DFT results

Formula	System	Theory	Remark	Shortest bond length O-Hf [Å]	Longest bond length O-Hf [Å]	Bond length O-Mo (to the adsorbate) [Å]
hydroxylated m-HfO2(-111) slab with 2.3 singly coordinated and 2.3 bridge-bonded OH groups per nm² of surface	surface O atom (bonded to 3 Hf, and to Mo of the adsorbate; 1.1 Å below the adsorbate-free surface's top heavy atom) beside the adsorbed product of the step O-H* + MoF6 → O-MoF5* + HF, 0.76 nm⁻² coverage	r2SCAN+rVV10	the product may have lower forms	2.15	2.50	2.03